ScCu₂PbP₂ (P3̄m1) by r2SCAN → theoretical density 6.88 g/cm^3, energy relative to competing phases 49 meV atom⁻¹, cohesion energy 4.16 eV/atom, total density of states (TDOS) at E_F 0.28 per eV per atom
LaCu2P2 (I4/mmm) by PBEsol → theoretical density 6.66 g/cm^3, total density of states (TDOS) at E_F 0.30 per eV per atom
DyThAsS₂ (Pnma), (100) surface, differently terminated by r2SCAN (remark: may be polar) → surface energy σ 1.10 J/m2
GaSb doped to 10^20.21 cm⁻³ with zinc and grown at 450 °C with the anion chemical potential a fraction 0.6 of the way from the anion-poor to the anion-rich limit by VASP (PBEsol) → log10 p (cm^-3) 20.21, acceptor ionization energy E_A 0.0105 eV, log₁₀ of the concentration of compensating charges in cm⁻³ 13.85, thermodynamic supersaturation -0.222 eV
I-Cu₂WS₄ by r2SCAN → volume 22.3 Å³/atom
Si: the Si(001) surface with 1 Ge, 1 O, 1 Si and 3 H added, structure 528c76 by our DFT code (PBEsol) → ΔE vs. initial structure -3.89 eV
In2BrCl (Fm-3m) by HSE06 → calculated band-gap energy 1.46 eV
CsPt (Pm3̄m) by PBE → volume 33.4 Å³/atom